First-principles data

At the PET-OMat-S (machine-learned potential) level, Pt4Ni2Ge3 [Amm2] (-1% uniaxial strain along [001]) shows a volume per atom of 14.9 Å3/atom.